formula, case, method, remark, screening function φ(0.45 Å), screening function φ(0.5 Å), screening function φ(0.6 Å), screening function φ(0.7 Å), screening function φ(0.8 Å), screening function φ(0.9 Å)
pair of neutral Lu and Pb atoms in vacuum, "Φ = V/V_C, with V_C the bare-nucleus Coulomb repulsion, lowest electronic state found", scalar-relativistic r²SCAN, not checked against measurements, 0.0414, 0.0322, 0.0198, 0.0127, 0.00843, 0.00569